{"formula": "triclinic ordered Ge0.5Si0.5SSe", "sg": "#1", "case": "ordered, space group P1, 58% unlike pairs", "xc": "LDA", "E_rel (reference: C2 ordering, 67% unlike pairs) [meV/atom]": 0.621}